Computed values

[Sb(C$_6$H$_5$O$_7$)(OH)$_3$]⁻ in aqueous solution, octahedral, singlet, ligand bound by 1 alcohol O and 2 carboxyl O, protonated at carboxyl O; ligand, in any protonation state: citrate | ωB97M-V/SMD//B3LYP-D4 with no outer waters | IAO-derived charge on the antimony atom 2.40 e | net IAO charge of the citrate ligand -1.89 e | average IAO charge per hydroxide ligand -0.50 e | IAO charge on the most positive H 0.411 e